Q: What does LDA give for AlN (wurtzite), Si content 6.25% of cation sites, compensating cation vacancies 2.08% of cation sites ((0001) film, equibiaxial strain -1%, one SQS realization, cell contents Al44Si3N48) (remark: the same calculation in r2SCAN+rVV10 missed its lab check)?
A: The ε∞ perpendicular to c is 4.45 and the ε∞ parallel to c is 4.69.

Q: What does PBEsol give for wurtzite AlN with 8.33% Be and 8.33% Zr on the cation sublattice (cell and ions relaxed to zero stress, single Al40Be4Zr4N48 SQS cell) (remark: the same calculation in r2SCAN+rVV10 missed its lab check)?
A: The ε∞ perpendicular to c is 5.03 and the ε∞ parallel to c is 5.35.

Task: estimate the HSE06 result for Y-doped wurtzite AlN with Y on 8.33% of cation sites, filling adjacent (0001) planes one after another (fully relaxed Al44Y4N48 supercell) (remark: the same calculation in r2SCAN+rVV10 missed its lab check).
Answer: ε∞ perpendicular to c 4.40 and ε∞ parallel to c 4.49

Task: estimate the LDA result for wurtzite ZnO doped with 8.33% Be on the cation sites ((0001) film, equibiaxial strain -1%, one SQS realization, cell contents Zn44Be4O48) (remark: the same calculation in r2SCAN+rVV10 missed its lab check).
Answer: ε∞ perpendicular to c 4.65 and ε∞ parallel to c 4.78

Q: What does HSE06 give for wurtzite GaN doped with 50% Y on the cation sites (cell and ions relaxed to zero stress, single Ga24Y24N48 SQS cell) (remark: the same calculation in r2SCAN+rVV10 missed its lab check)?
A: The ε∞ perpendicular to c is 5.60 and the ε∞ parallel to c is 5.70.

Q: What does PBEsol give for wurtzite AlN with Mg on 8.33% of the cation sites and Zr on 8.33% of the cation sites ((0001) film at -1% biaxial strain, one quasi-random Al40Mg4Zr4N48 cell) (remark: the same calculation in r2SCAN+rVV10 missed its lab check)?
A: The ε∞ perpendicular to c is 4.97 and the ε∞ parallel to c is 5.27.

Task: estimate the LDA result for wurtzite GaN with Lu on 4.17% of the cation sites (stress-free, one quasi-random Ga46Lu2N48 cell) (remark: the same calculation in r2SCAN+rVV10 missed its lab check).
Answer: ε∞ perpendicular to c 5.74 and ε∞ parallel to c 5.91

Q: What does r2SCAN give for wurtzite AlN with 8.33% B and 8.33% Lu on the cation sublattice (cell and ions relaxed to zero stress, single Al40B4Lu4N48 SQS cell) (remark: the same calculation in r2SCAN+rVV10 missed its lab check)?
A: The ε∞ perpendicular to c is 4.53 and the ε∞ parallel to c is 4.66.